[r2SCAN+rVV10] bare Cu(100) slab, surface Cu atom (bonded to 8 Cu, and to Ru of the adsorbate; level with the adsorbate-free surface's top heavy atom; one of 3 alike) beside intact adsorbed Ru(EtCp)2, coverage = 0.99/nm2 (remark: partly dissociated, with a bond stretched by over 18%): shortest bond length Cu-Cu = 2.49 Å, longest bond length Cu-Cu = 2.55 Å, bond length Cu-Ru (to the adsorbate) = 2.58 Å